With G0W0+BSE, we obtain for Li2HfF6 [#162] a binding energy of the first direct exciton of 3.282 eV, an E_opt (first bright exciton) of 9.943 eV and a n_BSE(589 nm) of 1.491.
Calculations on CO2-III [#64] with HSE06+BSE yield a binding energy of the first direct exciton of 4.906 eV and a n_BSE(589 nm) of 1.496. In experiments on CO2 (cubic), the refractive index is 1.4 (at 589 nm, solid CO2).
With HSE06+BSE, we obtain for Rb2AgAsF6 [#225] (keeping the Rb2AgRuF6 lattice) a binding energy of the first direct exciton of 1.605 eV, an E_opt (first bright exciton) of 3.795 eV and a n_BSE(589 nm) of 1.845.
Calculations on UBi2O6 [P-3m1] (+1.5% biaxial strain in the (0001) plane, other dimensions held) with HSE06+BSE (remark: doubtful) yield a binding energy of the first direct exciton of 0.338 eV, an E_opt (first bright exciton) of 2.931 eV and a n_BSE(589 nm) of 2.772.
Calculations on BaMgSeSO8 [#146] (at 7.5 GPa) with HSE06+BSE yield a binding energy of the first direct exciton of 1.952 eV, an E_opt (first bright exciton) of 5.878 eV and a n_BSE(589 nm) of 1.781.
Calculations on NO2 [#2] with HSE06+BSE yield a binding energy of the first direct exciton of 3.952 eV.
With HSE06+BSE, we obtain for KAg2SbCl6 [R3] a binding energy of the first direct exciton of 0.854 eV, an E_opt (first bright exciton) of 3.272 eV and a n_BSE(589 nm) of 2.117.
With HSE06+BSE, we obtain for C10H16N2Se2 [#2] (at 1 GPa) a binding energy of the first direct exciton of 1.082 eV and an E_opt (first bright exciton) of 2.755 eV.